First-principles data

ZrHfO₄ (space group P2₁/c, monoclinic) / HSE06+BSE / refractive index at 589 nm including excitonic effects 2.201
Zn₂TiMg (space group Fm3̄m, cubic) / PBEsol / near-Fermi-level density of states (DOS, window half-width ≈ 0.2 eV) 0.519 states/eV per atom / avg. Fermi velocity vF 3.422 10⁵ m/s / G_Hill 52.96 GPa / Young's modulus (Voigt–Reuss–Hill average) 133.1 GPa / C11 128.2 GPa / C12 72.41 GPa
Au₂RhSc (space group P4/mmm, tetragonal) / HSE06 / theoretical energy gap 0.00 eV
Mg3Ti2 (space group R-3m), on the lattice of Mg3Hf2 / TM / near-Fermi-level density of states (DOS, window half-width ≈ 0.2 eV) 0.770 states/eV per atom
MoPt2-type Ni₂Cr / r²SCAN-L / theoretical energy gap 0.00 eV
Sc₃SbTe₂ (space group Immm, orthorhombic) / HSE06 / formation energy from the elements -1.24 eV/atom
MgHgTe2 (space group P3m1) / r2SCAN / lowest zone-center optical phonon frequency (negative if imaginary) 27.56 1/cm / κl,avg (300 K) 2.198 W/m-K / phonon thermal conductivity perpendicular to the c-axis at room temperature 2.467 W/m-K / κL,c(300 K) 1.660 W/m-K / κl,avg (300 K, no isotope scattering) 2.217 W/m-K
Pd2Si (space group Fm-3m) / HSE06 / formation energy from the elements -0.75 eV/atom [experimental value: Pd2Si (P-62m): formation enthalpy -240 kJ/mol (298 K)]
TlRbCs₂Cl₄ (space group I4/mmm, tetragonal), +1% strain applied along the [001] axis / HSE06 / lowest zone-center optical phonon frequency (negative if imaginary) -49.37 1/cm
IrPbRbH₆ (space group F4̄3m, cubic) / r2SCAN / lowest zone-center optical phonon frequency (negative if imaginary) 30.89 1/cm
MgSeO₄ (space group I4̄, tetragonal) / r²SCAN+D3(BJ) / ΔE relative to Cmcm 104.2 meV atom⁻¹
Cd₃STe₂ (space group Imm2, orthorhombic) / evGW0@r²SCAN / theoretical Eg (direct) 1.592 eV
InSc₄AlN₆ (space group P3m1, trigonal) / HSE06 / theoretical Eg (direct) 2.321 eV
TiGe (space group Pnma, orthorhombic), in the unit cell of ZrGe / r2SCAN / theoretical energy gap 0.00 eV
AuK₃I₂ (space group I4/mmm, tetragonal) / LDA / lowest zone-center optical phonon frequency (negative if imaginary) 17.24 1/cm / relative permittivity εr (electronic contribution, averaged over directions) 3.482 / n∞ (orientational average) 1.866 / signed birefringence (nε − nω) -0.008
Zn₄SSe₂Te (space group I4̄, tetragonal) / LDA (remark: doubtful: it includes the strain energy of another functional's geometry) / formation energy from the elements -0.63 eV/atom
GaSc₆YN₈ (space group Cmmm, orthorhombic) / evGW0@r²SCAN / theoretical Eg (direct) 1.270 eV
Al₅P₄Sb (space group I4̄, tetragonal) / WC / theoretical energy gap 1.29 eV
Sn₂TiSe₆ (space group C2/m, monoclinic), -1.2% strain applied along the [010] axis / rVV10 / V/N 25.6 Å^3/atom
ZnMgLi₂Sb₂ (space group P4̄m2, tetragonal) / PBEsol (remark: doubtful) / relative permittivity εr (electronic contribution, averaged over directions) 12.39 / κl,avg (300 K) 4.042 W/m-K / phonon thermal conductivity perpendicular to the c-axis at room temperature 4.114 W/m-K / κL,c(300 K) 3.898 W/m-K / κl,avg (300 K, no isotope scattering) 4.130 W/m-K / n∞ (orientational average) 3.520
In₂Al₂PAsSb₂ (space group Cm, monoclinic) / BEEF-vdW / V/N 29.2 Å^3/atom
SnTiTe (space group P4/nmm, tetragonal) / AM05 / near-Fermi-level density of states (DOS, window half-width ≈ 0.2 eV) 0.399 states/eV per atom
NiV₅ (space group P2/m, monoclinic), +1.5% equibiaxial strain in (001) / MEAM (force field) / lowest zone-center optical phonon frequency (negative if imaginary) 111.7 1/cm
AuBiF4 (space group I41/amd) / r2SCAN / low-frequency dielectric constant 49.5
Pt₂SnS₄Se₂ (space group P3m1, trigonal) / LDA / directionally averaged hole effective mass (harmonic mean) 1.253 m_0
Nb3Mo2Rh (space group P4/mmm) / r2SCAN / V/N 16.5 Å^3/atom
Pt₂NbTi₃ (space group P4/mmm, tetragonal) / PBEsol / near-Fermi-level density of states (DOS, window half-width ≈ 0.4 eV) 1.148 states/eV per atom / highest Gamma-point phonon wavenumber of the calculated cell 286.6 1/cm
AuLiSi₂ (space group P6̄m2, hexagonal) / LDA / formation energy from the elements 0.62 eV/atom
Cu₂GeTe₃ (space group Imm2, orthorhombic) / LDA / lowest zone-center optical phonon frequency (negative if imaginary) 48.66 1/cm
Zr6GaSb (space group Pm-3), on the lattice of Ta6GaSb / r2SCAN / intrinsic resistivity at 300 K 62.7 μΩ-cm
Ru₂YP₂ (space group I4/mmm, tetragonal) / SevenNet-0 (machine-learned potential) / V/N 15.8 Å^3/atom
Al₃Rh (space group Cmcm, orthorhombic) / LDA (remark: doubtful: it includes the strain energy of another functional's geometry) / formation energy from the elements -0.66 eV/atom